Ru$_{3}$Al$_{2}$Si (ruthenium aluminum silicide) [Cmmm], (100)-oriented surface by r2SCAN meta-GGA => surface energy 2.33 J/m²
MgHfN2 [I41/amd] by r²SCAN+rVV10 => volume 11.1 Å³ per atom
Cs$_{2}$RbCuF$_{6}$ (cesium rubidium copper fluoride) [Fm$\bar{3}$m] by r²SCAN+U => largest atomic moment 1.23 μB, magnetisation 0.00 T, lead of parallel spins over the best other order -1 meV per magnetic atom
K$_{2}$Zr$_{4}$O$_{3}$N$_{3}$ [P$\bar{3}$m1], (0001)-oriented surface by r2SCAN meta-GGA => surface energy 0.48 J/m²